crystal & case & theory & remark & ICOHP averaged over the bonds from added Br in a face-centred cubic (fcc) hollow to its 3 Ir neighbours [eV] & Br–Ir bond order ⟨ICOBI⟩ for added Br with 3-fold Ir coordination in an fcc hollow \\
\hline
Br-covered Ir(111) at a coverage of 3.9 Br atoms/nm², starting from the clean surface & cell area 0.76 nm² & r2SCAN+rVV10 & from a provisional projection & -1.62 & 0.26 \\